First-principles data

a single W adatom on two layers of pseudomorphic Pd on Mo(110) | RPBE (remark: the same calculation in r2SCAN+rVV10 missed its lab check on metal adatoms; the adatom is metastable, as it's lower once it enters or rearranges the surface; the adatom is partly embedded, or the surface buckles under it; the added element's arrangement is assumed) | adsorption energy referenced to the isolated gas-phase atom (negative if bound): -5.270 eV
reaction H2* + Cl* → HCl* + H* on Ni-terminated δ-Ni2Si(100) (axes b < a < c) precovered with 5.7 Cl per nm², in-plane cell area 1.05 nm² | optB88-vdW//rev-vdW-DF2 (remark: the same calculation in rev-vdW-DF2 missed its lab check on clean surfaces' barriers; an adsorbed state may be short-lived) | E_a of the reverse step, with the products adsorbed apart as the reference: 0.64 eV
single Si atom adsorbed on monolayer 1T-ZrS2 | transition-state theory on PBEsol with r2SCAN+rVV10's prefactor (remark: the same calculation in r2SCAN+rVV10 missed its lab check on barriers) | single-path hopping rate in the most favorable direction at 25 °C: 350 s⁻¹ | single-path hopping rate in the most favorable direction at 100 °C: 39000 s⁻¹ | single-path hopping rate in the most favorable direction at 250 °C: 8.3e+06 s⁻¹ | single-path hopping rate in the most favorable direction at 400 °C: 1.6e+08 s⁻¹
a single W adatom on Cu(111) with a quarter monolayer of N | r2SCAN+rVV10 (remark: this method missed its lab check on metal adatoms; the adatom is metastable, as it's lower once it enters or rearranges the surface; the added element's arrangement is assumed) | adsorption energy referenced to the isolated gas-phase atom (negative if bound): -10.287 eV
bare Rh(111), W atom (bonded to 5 Cl, and to 3 Rh of the surface) of intact adsorbed WCl5, coverage 1.01 per nm² | r2SCAN ΔSCF on r2SCAN+rVV10 geometries (remark: its lab check passed, but had no case like this; includes a rearrangement of the slab; may be in another magnetic state; its calibration, in a metal, may not carry over; at best metastable, as a reacted form is lower; less sure for a transition metal in a compound) | binding energy of the W 4f7/2 photoemission line (zero at the Fermi level, calibrated using one measured line): 32.21 eV
AlSb (space group F-43m), I on Sb's site | DD-RSH-CAM | shortest I–Al separation, defect charge 0: 2.86 Å | displacement of I from the lattice site in charge state 0: 0.12 Å | shortest I–Al separation, defect charge -2: 2.62 Å | displacement of I from the lattice site in charge state -2: 1.55 Å
single Cd atom on S-deficient freestanding monolayer 1T-HfS2, one S atom removed from the top surface | r2SCAN+rVV10 (remark: this method missed its lab check) | E_sheet + E_free atom − E_sheet+atom at the most stable site: 1.22 eV | transition-state energy relative to the isolated atom, for passage through the sheet: 2.37 eV | energy at the most stable site relative to bulk Cd: 0.11 eV | energy at the through-sheet saddle point with respect to bulk cadmium: 3.70 eV | ΔE_min (ref. adatom on pristine sheet): -0.98 eV | transition-state energy of through-layer migration, adatom on the pristine layer as reference: 2.61 eV
interstitial H in amorphous SnO2, 156-atom sample no. 5, Fermi level at the conduction band minimum, against ½H2 | DD-PBE0 (remark: a learned potential made the glass; not checked against measurements) | defect formation energy at the lowest-energy site, q = +1: -1.35 eV | formation energy at the most stable site in charge state -1 (hydride only at charge -1): 0.64 eV | formation energy of a hydroxyl with two nearby trapped electrons at the most stable site in charge state -1: -0.64 eV